First-principles data

* H₆Cd₂SeSBr₆ (space group P1, triclinic): HSE06+D3(BJ) (remark: doubtful: it includes the strain energy of another functional's geometry) alloy formation enthalpy from the P1 parent compounds H₃CdSBr₃ and H₃CdSeBr₃ 0.280 meV atom⁻¹
* Y₂CF₂, thin film exposing the (11-20) face, roughly 7 angstroms thick, using the ordered phase's crystallographic axes: HSE06 E_vac − E_CBM 1.50 eV
* TaNi₂Al₃ intermetallic (space group P4/mmm, tetragonal): r2SCAN formation energy from the elements -0.56 eV per atom
* Cd4ZnSSe4 (space group R3m): PBEsol calculated minimum direct band gap 0.537 eV